OH⁻-induced splitting of Si(GeH3)(SiH3)(OH)-GeH3 (SiGe model cluster) at its Si–Ge bond under aqueous conditions, 3 further explicit waters, etchant at 1 mol/L, associative path; ωB97M-V/SMD//B3LYP-D4 (remark: this method missed its lab check; no saddle was found, so a constrained structure stands in for it); electronic energy of the second transition state relative to the separated reactants (Si-Ge breaks): -58.6 kJ/mol
the aqueous oxidation of the Si-Ge bond of Si(GeH3)2(OH)-GeH3 (a cluster model of SiGe) by H2O2 with HF, 3 further explicit waters, etchant at 1 mol/L, its parts already together, multistep oxidation; ωB97M-V/SMD//B3LYP-D4 (remark: this method missed its lab check; a structure keeps a stray imaginary mode); electronic energy of the second transition state relative to the separated reactants (Ge-O forms, Si-Ge breaks, O-O breaks and 4 H transfers): 46.4 kJ/mol